formula, symmetry, method, volume [Å³/atom]
Ca2FeRu3Si2P2, C2, PET-OMat-S (machine-learned potential), 16.2